Calculated properties

Calculations on tetragonal CuFeHf2(110) [P4/mmm, no. 123] (film thickness 6.6 Å) with r2SCAN (remark: doubtful) yield a work function of 4.13 eV. With PBEsol, we obtain for trigonal BiSnAuPd(11-20) [P3m1, no. 156] (film thickness 8.6 Å) a work function of 4.47 eV. Calculations on the (001) surface of NbAu2 [Cmcm] (7.2 Å film) with LDA yield a work function of 5.25 eV. Calculations on cubic Al2CuPd(110) [Fm-3m, no. 225] (film thickness 12.7 Å) with LDA yield a work function of 4.92 eV. Calculations on tetragonal AlIr3V2(110) [P4/mmm, no. 123] (film thickness 7.9 Å) with rMS-RPBEl yield a work function of 4.76 eV. Calculations on the (10-11) surface of MgAg3In3 [R-3] (12.7 Å film) with r2SCAN yield a work function of 4.10 eV. With PBEsol, we obtain for the (110) surface of Ca4AgCuN2 [Amm2] (7.1 Å film) a work function of 3.34 eV. Calculations on γ-zirconium monohydride(101) (film thickness 8.1 Å) with r2SCAN yield a work function of 3.93 eV. Calculations on trigonal Al3Cu2(11-20) [P-3m1, no. 164] (film thickness 4.1 Å) with HISS (remark: doubtful) yield a work function of 4.50 eV. With PBEsol, we obtain for the (110) surface plane of cubic Po (polonium) [Pm-3m, no. 221] (film thickness 11.7 Å) a work function of 4.50 eV. With HSE03, we obtain for tetragonal PdMnNb2(110) [P4/mmm, no. 123] (film thickness 8.1 Å) a work function of 4.15 eV. With HSE03, we obtain for the (100) surface of Zr3FeCu [C2/m] (15.7 Å film) a work function of 2.82 eV.